DFT results

Calculations on monoclinic K2AgAuSeS (Cm) with MACE-MPA-0 (machine-learned potential) yield a K0 of 31 GPa.

Calculations on cubic Cr4AlTe8 (F-43m) with GGA-PBEsol yield a K0 of 40 GPa.

Calculations on monoclinic Sr2Ni2SnGe3 (Cm) with SevenNet-0 (machine-learned potential) yield a K0 of 65 GPa.

With GGA-PBEsol, we obtain for rhombohedral CsLaIn2I6 (R3) a K0 of 10 GPa.

Calculations on orthorhombic MgRh2Si (Cmcm) with PET-OMat-S (machine-learned potential) yield a K0 of 135 GPa.

With PET-OMAD-S+D3(BJ) (machine-learned potential), we obtain for Rb2ZnGe (Cmcm) a K0 of 18 GPa.

With GGA-PBEsol, we obtain for tetragonal LaPd2SbP (P4/nmm) a K0 of 121 GPa.

With PET-OMAD-S (machine-learned potential), we obtain for tetragonal Ga4AlP4As (I-4m2) a K0 of 76 GPa.

With GGA-PBEsol, we obtain for tetragonal V5Al4 (I4/mmm) a K0 of 150 GPa.

With SevenNet-0 (machine-learned potential), we obtain for Pd4Pt2AlIn (I4/mmm) a K0 of 177 GPa.

With PET-MAD-S 1.6 (machine-learned potential), we obtain for orthorhombic HfPdGa2 (Pnma) a K0 of 133 GPa.

Calculations on RbMgSb (P4/nmm) with PET-OMAD-S (machine-learned potential) yield a K0 of 21 GPa.

Calculations on Hf3RhCu2 (P4/mmm) with GGA-PBEsol yield a K0 of 156 GPa.

Calculations on tetragonal Ag2ZnSnS4 (I-42m) with r²SCAN yield a K0 of 62 GPa.

With MACE-MPA-0 (machine-learned potential), we obtain for orthorhombic FePtCu (Imm2) a K0 of 183 GPa.

Calculations on monoclinic Ga5Al2N5As2 (Cm) with PET-MAD-S 1.6 (machine-learned potential) yield a K0 of 140 GPa.

With r²SCAN, we obtain for rhombohedral Ti2Co3Pt3 (R-3m) (remark: doubtful) a K0 of 215 GPa.

With PET-OMat-S (machine-learned potential), we obtain for tetragonal MnCo2Ge (P4/mmm) a K0 of 178 GPa.

With PET-MAD-S 1.6 (machine-learned potential), we obtain for monoclinic Rb2CuAgZn2S4 (C2/m) a K0 of 24 GPa.

With GGA-PBEsol, we obtain for cubic CaPdBi (F-43m) a K0 of 64 GPa.

Calculations on InGaAl6N8 (P3m1) with PET-OMat-S (machine-learned potential) yield a K0 of 177 GPa.

Calculations on hexagonal YAgIn (P-62m) with PET-OMat-S (machine-learned potential) yield a K0 of 68 GPa.

With PET-OMat-S (machine-learned potential), we obtain for tetragonal PdPtAuZn (I4/mmm) a K0 of 160 GPa.

With GGA-PBEsol, we obtain for La2Sc4Ge3O2 (I4/mmm) a K0 of 87 GPa.